Calculated properties

## beta-Si3N4 (P6_3/m), C substitutional on Si complexed with a vacancy on the N sublattice, charge +3, on the N site with 3 Si at 1.73 Å
r2SCAN results
remark: such values missed their lab check
initial-state N 1s core-level binding energy shift relative to the pristine crystal for an atom 1.8 Å from the defect center: 3.12 eV
initial-state chemical shift of the N 1s binding energy with respect to the defect-free host, averaged over 2 atoms located 1.9 Å from the center of the defect: 2.85 eV
average initial-state N 1s core-level shift (CLS, binding-energy scale) from pristine bulk for 2 atoms in the shell 3.0 Å from the defect center, lower in value of the shell's 2 environments: 1.69 eV
initial-state N 1s core-level binding energy shift relative to the pristine crystal for an atom 3.0 Å from the defect center (higher value of 2 inequivalent site types at that distance): 2.17 eV
initial-state N 1s core-level binding energy shift relative to the pristine crystal for an atom 3.3 Å from the defect center: 1.94 eV
initial-state N 1s core-level binding energy shift relative to the pristine crystal for an atom 3.9 Å from the defect center: 2.17 eV